Calculated properties

Calculations on InGaAsP (R3m) with GFN1-xTB (tight binding) yield a largest normal-mode wavenumber at the simulation cell's Brillouin-zone center of 395.3 cm^-1.